DFT results

compound	case	method	remark	result
amorphous In-Zn oxide (In:Zn = 2:1)	In atom (bonded to 5 O and 1 H; to 6 O without the defect; 2.13 Å from the defect) at an O vacancy holding one H (charge +1; as H on metal; the missing O was bonded to 3 In and 1 Zn; nearest metals In at 1.9 Å, In at 2.3 Å, In at 2.3 Å, Zn at 2.7 Å and In at 3.3 Å)	r2SCAN meta-GGA	such values missed their lab check, which had only other elements; a learned potential made the glass	¹¹⁵In C_Q -238 MHz; EFG tensor asymmetry 0.71
amorphous In-Ga oxide (In:Ga = 2:1)	In atom (with a share of the trapped electrons; neighbours O at 2.15, 2.22, 2.23 and 2.55 Å; nearest metal In at 3.05 Å; 1.82 Å from the defect) at an O vacancy with one H 4.3 Å away (charge -1; as H on metal; the missing O was bonded to 2 In and 1 Ga; the metals nearest to the vacant site are In at 1.8 Å, In at 2.0 Å, In at 2.2 Å, In at 2.3 Å and In at 3.8 Å)	r2SCAN meta-GGA	such values missed their lab check, which had only other elements; a learned potential made the glass; it may ionize in a larger cell; metals trap two of the electrons, and in HSE06 such forms are almost never as stable as charge +1	¹¹⁵In C_Q 318 MHz; EFG tensor asymmetry 0.63
amorphous In-Zn-O with In:Zn = 5:1	In atom (bonded to 6 O; 3.86 Å from the defect) at an O vacancy (charge +2; the missing O was bonded to 3 In; nearest metals In at 2.2 Å, In at 2.4 Å, In at 2.7 Å, Zn at 2.9 Å and In at 3.4 Å)	LAK on r²SCAN geometries	such values missed their lab check, which had only other elements; a learned potential made the glass	¹¹⁵In C_Q 193 MHz
amorphous In-Zn oxide (In:Zn = 1:1)	In atom (bonded to 6 O; 3.64 Å from the defect) at an O vacancy holding two H (charge +2; as one H on metal and a hydroxyl; the missing O was bonded to 2 In and 2 Zn; nearest metals Zn at 1.9 Å, In at 2.1 Å, Zn at 2.6 Å, In at 3.0 Å and In at 3.6 Å)	HSE06 on r²SCAN geometries	such values missed their lab check, which had only other elements; a learned potential made the glass	¹¹⁵In C_Q 70 MHz